Calculated properties

Mn3Ni2Be4Tl in I4/mmm by r2SCAN+rVV10 => density 7.01 g/cm³, energy above competing phases 131 meV/atom, cohesive energy 3.94 eV/atom, states at Fermi level 0.49 per eV per atom
AlCoCe in Cmcm by PBE => volume 21 Å³ per atom
InNiKF6 in P312 by r2SCAN+U => density 3.71 g/cm³, energy above competing phases 28 meV/atom
CoSr3O5 in P-43m by r2SCAN+U => net moment 0.0 μB per atom
MnNpUB6 in Pbam by r2SCAN => volume 10 Å³ per atom
Au2RbCsO2 in Fmm2 by r2SCAN => density 6.96 g/cm³, energy above competing phases 7 meV/atom, cohesive energy 3.26 eV/atom
MgCl2 in Pa-3 by r2SCAN => net moment 0.0 μB per atom
Cd3MnSe4 in P-43m by r2SCAN => energy of formation -0.8 eV per atom
K4(CO3)(O2) in P-1 by r2SCAN => density 2.30 g/cm³, cohesive energy 4.11 eV/atom
Be2Hf in P6_3/mmc by r2SCAN => density 8.56 g/cm³, energy above competing phases 100 meV/atom, cohesive energy 4.75 eV/atom, states at Fermi level 0.47 per eV per atom [lab value: Be2Hf (P6/mmm): density 8.322 g/cm³ (X-ray density)]
alpha-As by r2SCAN+rVV10 => net moment 0.0 μB per atom
In2Zn2S5 in R3m by r2SCAN+rVV10 => energy of formation -0.8 eV per atom
Pb(OH)2 in P31m by r2SCAN+rVV10 => net moment 0.0 μB per atom
NiZrMg in P4/mbm by r2SCAN => net moment 0.0 μB per atom
zinc-blende CdTe in F-43m, gap: HSE06, wavelength: 589, thickness: 500 by r2SCAN+rVV10 with independent particles and HSE06's gap, where absorption reaches 1 per μm => photon energy at which absorption reaches 1 per μm 1.61 eV
Ir3OsY2B4 in C2 by PBE => density 11.12 g/cm³, cohesive energy 7.07 eV/atom, states at Fermi level 0.44 per eV per atom
MnLa2AgO6 in P2_1/c by PBE => volume 13 Å³ per atom
Ru7Nb2Ho2Ge6 in Fmmm, spin polarisation off by PBE => density 10.00 g/cm³, states at Fermi level 0.56 per eV per atom
MnCdO3 in R-3 by r2SCAN+rVV10 => volume 11 Å³ per atom
Gd2Cu2Cd in P4/mbm by r2SCAN => density 8.56 g/cm³, energy above competing phases 10 meV/atom, cohesive energy 3.64 eV/atom, states at Fermi level 0.73 per eV per atom
LiNaSb2O6 in C2/m by HSE06 => energy of formation -1.6 eV per atom
CoNa4O4 in P2_1/c by r2SCAN => volume 14 Å³ per atom
BeLi2Se2 in P-4m2 by HSE06 => net moment 0.0 μB per atom
rock-salt CsH in Fm-3m by r2SCAN => density 3.42 g/cm³, energy above competing phases -69 meV/atom, cohesive energy 1.77 eV/atom [lab value: density 3.4 g/cm³ (298 K), cohesive energy 82 kcal/mol, or 1.78 eV per atom (atomization energy per formula unit)]
CuPF6 in R-3 by r2SCAN => energy of formation -2.4 eV per atom
GdSiTe3 in R-3 by r2SCAN+rVV10 => net moment 0.0 μB per atom
TiTaGaC in R3m by r2SCAN => shear modulus 128 GPa, Young's modulus 312 GPa
Ni3O4 in C2/m by r2SCAN+U => net moment 0.6 μB per atom
LuCl3 in R-3 by r2SCAN+D4 => net moment 0.0 μB per atom
MoTa2SnS6 in P6_322, species: S, start: crystal by r2SCAN => energy to give off solid S 1.37 eV per S atom, mass that the first step gives off as S 4.2 %
NaGaMo2O8 in P-3m1 by r2SCAN => shear modulus 26 GPa, Young's modulus 67 GPa
TcRb2OF4 in Cmcm, bands: r2scan, kelvin: 600 by r2SCAN+DMFT on the frontier bands at 600 K, paramagnetic => paramagnet's gap by DMFT on the frontier bands 4.6 eV, paramagnet's lasting local moment along one axis by DMFT on the frontier bands 3 μB, instantaneous local moment along one axis by DMFT on the frontier bands 2.97 μB